{"formula": "RuCo2BaO5", "sg": "No. 1", "xc": "r2SCAN+U", "magnetisation [T]": 0.00, "lead of parallel spins over the best other order [meV per magnetic atom]": -75}
{"formula": "ammonium trifluorocuprate(II) (NH4CuF3)", "sg": "No. 43", "xc": "r2SCAN+rVV10", "density [g/cm³]": 2.99, "energy above competing phases [meV/atom]": 30, "cohesive energy [eV/atom]": 3.56}
{"formula": "Mn3YO5", "sg": "No. 156", "xc": "r2SCAN", "density [g/cm³]": 4.81, "energy above competing phases [meV/atom]": 30, "cohesive energy [eV/atom]": 5.62}
{"formula": "Sr2TaMoO6", "sg": "I4/m", "xc": "r2SCAN", "density [g/cm³]": 6.99, "energy above competing phases [meV/atom]": 9, "cohesive energy [eV/atom]": 6.40}
{"formula": "Pb4Ba3Ge2", "sg": "No. 164", "xc": "r2SCAN", "remark": "with spin-orbit coupling", "energy above competing phases [meV/atom]": 54}
{"formula": "calcite-type ScBO3", "sg": "R-3c", "xc": "r2SCAN", "energy of formation [eV per atom]": -3.27}
{"formula": "Fe2TiO5", "sg": "Cc", "xc": "r2SCAN+U", "largest atomic moment [μB]": 3.88, "magnetisation [T]": 0.00, "lead of parallel spins over the best other order [meV per magnetic atom]": -195}
{"formula": "Ti2BaO4", "sg": "No. 38", "xc": "r2SCAN+U", "volume [Å³ per atom]": 12.6}
{"formula": "CuMn3Po4", "sg": "No. 121", "xc": "r2SCAN", "volume [Å³ per atom]": 32.8}
{"formula": "CoZn2O4", "sg": "No. 122", "xc": "r2SCAN+U", "density [g/cm³]": 4.94}
{"formula": "GaBiO3", "sg": "No. 161", "xc": "r2SCAN", "net moment [μB per atom]": 0.00}
{"formula": "SnHgCs2Te4 (201) surface", "sg": "No. 121", "xc": "r2SCAN+rVV10", "surface energy [J/m²]": 0.32}
{"formula": "Hg2MnF6", "sg": "P-1", "xc": "r2SCAN+U+rVV10", "energy of formation [eV per atom]": -2.03}
{"formula": "In2WN4", "sg": "P4122", "case": "no spin", "xc": "r2SCAN", "volume [Å³ per atom]": 13.1}
{"formula": "Mg3AgSb3", "sg": "P3m1", "xc": "PET-MAD, harmonic, on a structure that the potential relaxed and DFT didn't", "lowest optical phonon at Γ (negative if imaginary) by a learned potential [cm⁻¹]": -87, "highest phonon at Γ without the LO shift by a learned potential [cm⁻¹]": 255, "lowest phonon among the waves that double the cell (negative if imaginary) by a learned potential [cm⁻¹]": -87, "most imaginary phonon (negative, or 0 if there is none) by a learned potential [cm⁻¹]": -87, "top of the phonon spectrum by a learned potential [cm⁻¹]": 304}
{"formula": "HfBa3Se5", "sg": "No. 130", "xc": "r2SCAN", "calculated band gap [eV]": 1.82}
{"formula": "LaPd3", "sg": "P63/mmc", "xc": "r2SCAN", "excess of the states just below the Fermi level over those just above [%]": 0.00, "density of states on the side that has fewer [per eV per atom]": 0.28}
{"formula": "MgCaTe2", "sg": "No. 166", "xc": "r2SCAN", "net moment [μB per atom]": 0.00}
{"formula": "Y2ZnRuO6", "sg": "Ibca", "xc": "r2SCAN", "net moment [μB per atom]": 0.00}
{"formula": "AuReTiHf", "sg": "No. 129", "xc": "r2SCAN", "bulk modulus [GPa]": 184}
{"formula": "barium dimolybdate (BaMo2O7)", "sg": "No. 2", "xc": "r2SCAN", "volume [Å³ per atom]": 15.0}
{"formula": "Hf2MnCaSe6", "sg": "No. 12", "xc": "r2SCAN", "net moment [μB per atom]": 0.00}
{"formula": "PtNi2Fe4", "sg": "No. 123", "xc": "r2SCAN", "energy of formation [eV per atom]": -0.16}
{"formula": "ZrNbCo4Sn2", "sg": "P4/mmm", "xc": "r2SCAN+rVV10", "energy of formation [eV per atom]": -0.31}
{"formula": "Ni2SeS", "sg": "Pmma", "xc": "r2SCAN+rVV10", "largest atomic moment [μB]": 1.22, "magnetisation [T]": 0.00}
{"formula": "Cs4Na2Cu5AlF24", "sg": "P-1", "xc": "r2SCAN+U", "volume [Å³ per atom]": 15.1}
{"formula": "ZrLa2O5", "sg": "No. 15", "xc": "r2SCAN", "volume [Å³ per atom]": 15.3}
{"formula": "UAu2Te6", "sg": "No. 11", "xc": "r2SCAN+rVV10", "energy of formation [eV per atom]": -0.33}
{"formula": "Os6B5", "sg": "No. 194", "case": "treated as non-magnetic", "xc": "r2SCAN", "density [g/cm³]": 16.92, "cohesive energy [eV/atom]": 7.47, "states at Fermi level [per eV per atom]": 0.222}
{"formula": "Ga2Mn3", "sg": "No. 139", "xc": "r2SCAN", "largest atomic moment [μB]": 3.68, "magnetisation [T]": 0.04, "size of the spin polarisation at Fermi level [%]": 1, "lead of parallel spins over the best other order [meV per magnetic atom]": -62, "expt.": "Mn1.5Ga (alloy, L1_0, P4/mmm): saturation magnetisation 0.578 T (film, 300 K, on GaAs (001))"}
{"formula": "bismuth chromite (BiCrO3)", "sg": "No. 161", "xc": "HSE06", "calculated least direct gap [eV]": 3.74}
{"formula": "MgVSi2O6", "sg": "C2/c", "case": "double counting: following, bands: r2scan, kelvin: 600", "xc": "r2SCAN+DMFT at 600 K, paramagnetic", "gap of the paramagnet by DMFT [eV]": 3.7, "paramagnet's largest lasting local moment along one axis by DMFT [μB]": 2.97, "largest instantaneous local moment along one axis by DMFT [μB]": 3.02}